{"formula": "In3 Pt12 Ta1", "sg": "P4/mmm, tetragonal", "case": "Zn-on-In substitution (Zn_In) (site 1 of 2), site fraction 1/6", "xc": "DFT-PBEsol", "DOS within ~0.4 eV of EF [states/eV per atom]": 0.527}
{"formula": "Al4 Ge1 Pt3 Sr2", "sg": "P-4m2, tetragonal", "case": "Ga-on-Ge substitution (Ga_Ge), site fraction 1/4", "xc": "hybrid DFT (HSE06)", "DOS within ~0.4 eV of EF [states/eV per atom]": 0.400}
{"formula": "Ti3Nb2Ge3", "sg": "P63/mcm", "case": "neutral Nb-on-Ti antisite, 32-atom cell", "xc": "hybrid DFT (HSE06)", "DOS within ~0.4 eV of EF [states/eV per atom]": 0.523}
{"formula": "Ag6 Sr1 Zn6", "sg": "C2/m, monoclinic", "case": "neutral Zn vacancy (V_Zn) (site 1 of 3), 26-site supercell", "xc": "DFT-PBEsol", "DOS within ~0.4 eV of EF [states/eV per atom]": 0.342}
{"formula": "TaNb6Ru7", "sg": "C2/m", "xc": "hybrid DFT (HSE06)", "DOS within ~0.4 eV of EF [states/eV per atom]": 0.260}
{"formula": "Ba2CuO3", "sg": "Immm", "case": "La substituting for Ba, 1 in 10", "xc": "MVS", "remark": "doubtful: the average over energy may be far from the value at the Fermi level itself, and can even change the other way", "DOS within ~0.4 eV of EF [states/eV per atom]": 0.157}
{"formula": "Pt3Ag", "sg": "I4/mmm", "xc": "LDA (VWN)", "DOS within ~0.4 eV of EF [states/eV per atom]": 1.128}
{"formula": "A15 Cr3Ge", "case": "Ga-on-Ge substitution (Ga_Ge), site fraction 1/8", "xc": "hybrid DFT (HSE06)", "DOS within ~0.4 eV of EF [states/eV per atom]": 0.542}
{"formula": "Sn2 Ta5 V1", "sg": "P-4m2, tetragonal", "case": "Sb-on-Sn substitution (Sb_Sn), site fraction 1/8", "xc": "DFT-PBEsol", "DOS within ~0.4 eV of EF [states/eV per atom]": 1.035}
{"formula": "Pd1 Rh2", "sg": "P-3m1, trigonal", "case": "neutral B interstitial (B_i), 27-site supercell", "xc": "DFT (r2SCAN)", "DOS within ~0.4 eV of EF [states/eV per atom]": 1.421}
{"formula": "Ag4 Cu1 In1", "sg": "P3m1, trigonal", "case": "neutral In vacancy (V_In), 24-site supercell", "xc": "optB88-vdW", "DOS within ~0.4 eV of EF [states/eV per atom]": 0.313}
{"formula": "Co2 Cu1 Ni1", "sg": "P3m1, trigonal", "xc": "DFT-PBEsol", "DOS within ~0.4 eV of EF [states/eV per atom]": 0.894, "spin polarization ratio near the Fermi energy [%]": -51.13, "largest on-site spin moment [μ_B]": 1.657}
{"formula": "Cu5 Zr1", "sg": "P6/mmm, hexagonal", "case": "Ta-on-Zr substitution (Ta_Zr), site fraction 1/6", "xc": "optB88-vdW", "DOS within ~0.4 eV of EF [states/eV per atom]": 0.698}
{"formula": "Au2GeSb", "sg": "R-3m", "case": "neutral Sb vacancy, 28-atom cell", "xc": "HISS", "remark": "doubtful: the cell's symmetry or starting geometry may have kept it from a lower structure", "DOS within ~0.4 eV of EF [states/eV per atom]": 0.417}
{"formula": "TaNb2Ge2", "sg": "P4/mbm", "xc": "DFT-PBEsol", "DOS within ~0.4 eV of EF [states/eV per atom]": 0.553}
{"formula": "YCu2Ga2", "sg": "I4/mmm", "case": "neutral Cu vacancy, 25-atom cell", "xc": "TM", "DOS within ~0.4 eV of EF [states/eV per atom]": 0.529}
{"formula": "Al2 Ga1 La5", "sg": "I4/mcm, tetragonal", "case": "neutral Ga vacancy (V_Ga), 32-site supercell", "xc": "vdW-DF2", "DOS within ~0.4 eV of EF [states/eV per atom]": 1.105}
{"formula": "Sr2FeReO6", "sg": "I4/m", "case": "Ba substituting for Sr, 1 in 6", "xc": "DFT (r2SCAN)", "remark": "doubtful", "DOS within ~0.4 eV of EF [states/eV per atom]": 0.221, "spin polarization ratio near the Fermi energy [%]": -99.46, "total spin magnetic moment of the cell [μ_B]": 9, "largest on-site spin moment [μ_B]": 3.847}
{"formula": "Au4 Pt5", "sg": "I4/mmm, tetragonal", "case": "neutral Pt on the Au site (Pt_Au), 27-site supercell", "xc": "MVS", "remark": "doubtful", "DOS within ~0.4 eV of EF [states/eV per atom]": 0.798}
{"formula": "Cr1 Nb5", "sg": "Cmmm, orthorhombic", "case": "neutral H interstitial (H_i), 24-site supercell", "xc": "r2SCAN+rVV10", "DOS within ~0.4 eV of EF [states/eV per atom]": 1.096}
{"formula": "Hf2 P5 Ti2", "sg": "C2/m, monoclinic", "xc": "DFT (r2SCAN)", "DOS within ~0.4 eV of EF [states/eV per atom]": 0.341, "formation energy referenced to the I4/m phases of Ti4P5 and Hf4P5 [meV per atom]": 21.46}
{"formula": "enargite-type Cu3SbS4", "xc": "optB88-vdW", "DOS within ~0.4 eV of EF [states/eV per atom]": 0.275}
{"formula": "Ca3 Pt4 Zn7", "sg": "P-1, triclinic", "xc": "hybrid DFT (HSE06)", "DOS within ~0.4 eV of EF [states/eV per atom]": 0.320}
{"formula": "S1 Sc5 Se4", "sg": "I4/m, tetragonal", "xc": "hybrid DFT (HSE06)", "remark": "doubtful: the average over energy may be far from the value at the Fermi level itself, and can even change the other way", "DOS within ~0.4 eV of EF [states/eV per atom]": 0.350}
{"formula": "Co1 In1 Ni1 Sb1", "sg": "Pmma, orthorhombic", "xc": "PBEsol+SOC", "DOS within ~0.4 eV of EF [states/eV per atom]": 0.710, "largest on-site spin moment [μ_B]": 0.849, "maximum magnitude of the site-projected orbital moment [μ_B]": 0.065}
{"formula": "Au3 La2 Rh1 Zn4", "sg": "P-4m2, tetragonal", "case": "neutral Rh on the Au site (Rh_Au) (4-fold site), 30-site supercell", "xc": "r2SCAN+SOC", "DOS within ~0.4 eV of EF [states/eV per atom]": 0.534}
{"formula": "Ti1 V7", "sg": "R-3m, rhombohedral", "case": "Ta-on-Ti substitution (Ta_Ti), site fraction 1/4", "xc": "DFT-PBEsol", "DOS within ~0.4 eV of EF [states/eV per atom]": 1.630}
{"formula": "Ga1 N1 Sc2 Zr1", "sg": "P4/mmm, tetragonal", "case": "neutral Sc vacancy (V_Sc), 30-site supercell", "xc": "DFT-PBEsol", "DOS within ~0.4 eV of EF [states/eV per atom]": 0.482}
{"formula": "C5 Mo1 Si3 W1", "sg": "R3m, rhombohedral", "case": "B-on-C substitution (B_C) (next to 1 Mo and 3 Si), site fraction 1/20", "xc": "DFT-PBEsol", "remark": "doubtful: the average over energy may be far from the value at the Fermi level itself, and can even change the other way", "DOS within ~0.4 eV of EF [states/eV per atom]": 0.348}
{"formula": "A15 V3Ir", "sg": "Pm-3n, cubic", "case": "Zn-on-Ir substitution (Zn_Ir), site fraction 1/8", "xc": "r2SCAN+SOC", "DOS within ~0.4 eV of EF [states/eV per atom]": 0.787}
{"formula": "Ge4 Ir3 La2 Zn1", "sg": "C222, orthorhombic", "case": "neutral Ge vacancy (V_Ge) (site 1 of 3), 30-site supercell", "xc": "r2SCAN+SOC", "DOS within ~0.4 eV of EF [states/eV per atom]": 0.489}
{"formula": "Ni2 S6 Ta9", "sg": "P-62m, hexagonal", "xc": "r2SCAN+SOC", "DOS within ~0.4 eV of EF [states/eV per atom]": 0.425}